Simulation summary

Compound  Symmetry  Case  Theory  Remark  Average electron effective mass [m₀]
CaSn2Se3  No. 164  -  r²SCAN  -  0.19
Mg2SnGeO6  No. 12  1/1 superlattice  MS0  -  0.28
RbBaP  No. 216  -  vdW-DF-cx  -  0.25
Mg2ZrTiO6  No. 146  1/1 superlattice  SCAN  doubtful  2.46
Al2SbAs  No. 65  1/1 superlattice  GGA-PBEsol  doubtful  0.17
CsSbTe2  No. 160  -  r²SCAN  -  0.16
KNaCu2Se2  P-3m1  -  r²SCAN  -  0.10
InBr  No. 225  -  DFT-LDA  -  0.17
In2Ga2P2AsSb  No. 5  3/3 superlattice  r²SCAN  -  0.05
SnS2  I-42d  -  WC  -  0.37
Al2SeSBrCl  No. 6  2/2 superlattice  rev-vdW-DF2  -  0.31
CdSiN2  I-42d  -  DFT-LDA  -  0.33
LaYAu2O4  No. 187  2/2 superlattice  GGA-PBEsol  -  0.50
NaAgCdS2  No. 156  -  r²SCAN-L  -  0.15
In2SeSH2  No. 6  2/2 superlattice  DFT-LDA  doubtful: it relaxed to a cell whose proportions differ from the given one's by over 8%  0.24
IrSnSe  No. 14  -  GGA-PBEsol  -  2.74
rock-salt MgSe  Fm-3m  -  GGA-PBEsol  -  0.28
B4SbAsP2  No. 6  2/2 superlattice  PBEsol+D3(BJ)  doubtful: the gap is so narrow that the bands may be inverted  0.31
wurtzite-derived Mg2SbN3  -  -  TASK  -  0.29
Li2SiS3  No. 9  -  TASK  doubtful  0.51
Zn2TaN3  No. 36  -  r²SCAN  -  0.75
Ba2Sr2AgAuO4F2  C2/m  4 + 4 superlattice  GGA-PBEsol  -  1.18
RbKO2  No. 39  1/1 superlattice  r²SCAN  -  1.01
LaYZn2As2O2  No. 99  1/1 superlattice  r²SCAN+rVV10  -  0.24